Calculated properties

When Eu2CoAl4Si2 (space group I4/mmm) is calculated with r2SCAN meta-GGA, the net spin moment is 0.0 μ_B/atom.